Simulation summary

Within DFT (r2SCAN), Y3PdZn3Si2 (P-62m) is found to have a reflectance (450 nm) of 49 %, a reflectance (550 nm) of 46 %, a reflectance (633 nm) of 49 % and a reflectance (650 nm) of 49 %.
Ca5LaPd6 (Cmmm) was studied in DFT (r2SCAN), where its reflectance (450 nm) equals 43 %, its reflectance (550 nm) equals 61 %, its reflectance (633 nm) equals 67 % and its reflectance (650 nm) equals 68 %.
HfZrBiAs (P-3m1) was studied in DFT (r2SCAN), where its reflectance (450 nm) equals 49 %, its reflectance (550 nm) equals 45 %, its reflectance (633 nm) equals 45 % and its reflectance (650 nm) equals 45 %.
Ta3Te2 (I4/mmm) was studied in r²SCAN+rVV10, where its reflectance (450 nm) equals 44 %, its reflectance (550 nm) equals 47 %, its reflectance (633 nm) equals 49 % and its reflectance (650 nm) equals 51 %.
Within DFT (r2SCAN), Sc11Pt4Al9 (Cmmm) is found to have a reflectance (450 nm) of 54 %, a reflectance (550 nm) of 55 %, a reflectance (633 nm) of 57 % and a reflectance (650 nm) of 56 %.
Within DFT (r2SCAN), Yb3Si5 (P-62m) is found to have a reflectance (450 nm) of 53 %, a reflectance (550 nm) of 50 %, a reflectance (633 nm) of 48 % and a reflectance (650 nm) of 48 %.
Within DFT (r2SCAN), Tm5Ru2 (C2/c) is found to have a reflectance (450 nm) of 54 %, a reflectance (550 nm) of 53 %, a reflectance (633 nm) of 52 % and a reflectance (650 nm) of 53 %.
Within DFT (r2SCAN), Ca2GaSn (Amm2) is found to have a reflectance (450 nm) of 47 %, a reflectance (550 nm) of 42 %, a reflectance (633 nm) of 51 % and a reflectance (650 nm) of 51 %.
Within DFT (r2SCAN), YSc2 (R-3m) is found to have a reflectance (450 nm) of 53 %, a reflectance (550 nm) of 56 %, a reflectance (633 nm) of 56 % and a reflectance (650 nm) of 56 %.
V5Mo4Ni (P4/mmm) was studied in DFT (r2SCAN), where its reflectance (450 nm) equals 57 %, its reflectance (550 nm) equals 58 %, its reflectance (633 nm) equals 62 % and its reflectance (650 nm) equals 62 %.
TiRh5Zn2 (I4/mmm) was studied in DFT (r2SCAN), where its reflectance (450 nm) equals 68 %, its reflectance (550 nm) equals 67 %, its reflectance (633 nm) equals 66 % and its reflectance (650 nm) equals 66 %.
Within DFT (r2SCAN), Sc5PdIn4 (P4/mmm) is found to have a reflectance (450 nm) of 49 %, a reflectance (550 nm) of 48 %, a reflectance (633 nm) of 46 % and a reflectance (650 nm) of 47 %.
Within DFT (r2SCAN), Ag2ZnAl3 (P4/mmm) is found to have a reflectance (450 nm) of 75 %, a reflectance (550 nm) of 78 %, a reflectance (633 nm) of 80 % and a reflectance (650 nm) of 81 %.
Zr2Ti3S2 (C2/m) was studied in DFT (r2SCAN), where its reflectance (450 nm) equals 53 %, its reflectance (550 nm) equals 53 %, its reflectance (633 nm) equals 56 % and its reflectance (650 nm) equals 56 %.
Within r²SCAN+rVV10, Cu3TiTe3Se (R3m) is found to have a reflectance (450 nm) of 32 %, a reflectance (550 nm) of 39 %, a reflectance (633 nm) of 35 % and a reflectance (650 nm) of 33 %.
La2Ni3Si (P6_3/mmc) was studied in DFT (r2SCAN), where its reflectance (450 nm) equals 57 %, its reflectance (550 nm) equals 58 %, its reflectance (633 nm) equals 59 % and its reflectance (650 nm) equals 59 %.
Within r²SCAN+rVV10, BaRh2Bi2 (Fddd) is found to have a reflectance (450 nm) of 37 %, a reflectance (550 nm) of 42 %, a reflectance (633 nm) of 48 % and a reflectance (650 nm) of 49 %.
Within DFT (r2SCAN), Nb14WGe (Cmmm) is found to have a reflectance (450 nm) of 54 %, a reflectance (550 nm) of 59 %, a reflectance (633 nm) of 62 % and a reflectance (650 nm) of 62 %.
ScRh5Ga4 (P4/mmm) was studied in DFT (r2SCAN), where its reflectance (450 nm) equals 45 %, its reflectance (550 nm) equals 47 %, its reflectance (633 nm) equals 48 % and its reflectance (650 nm) equals 48 %.
Within r²SCAN+rVV10, Zr3NbTe8 (R-3m) is found to have a reflectance (450 nm) of 29 %, a reflectance (550 nm) of 25 %, a reflectance (633 nm) of 33 % and a reflectance (650 nm) of 36 %.
Ca4HfNb3N8 (R-3m) was studied in DFT (r2SCAN), where its reflectance (450 nm) equals 30 %, its reflectance (550 nm) equals 26 %, its reflectance (633 nm) equals 14 % and its reflectance (650 nm) equals 13 %.
Ag5Sb4 (I4/mmm) was studied in DFT (r2SCAN), where its reflectance (450 nm) equals 64 %, its reflectance (550 nm) equals 62 %, its reflectance (633 nm) equals 67 % and its reflectance (650 nm) equals 67 %.
Within DFT (r2SCAN), Pt2Sb (Cmc2_1) is found to have a reflectance (450 nm) of 63 %, a reflectance (550 nm) of 65 %, a reflectance (633 nm) of 65 % and a reflectance (650 nm) of 65 %.
Y2ZnGa8 (P4/mmm) was studied in DFT (r2SCAN), where its reflectance (450 nm) equals 71 %, its reflectance (550 nm) equals 74 %, its reflectance (633 nm) equals 72 % and its reflectance (650 nm) equals 71 %.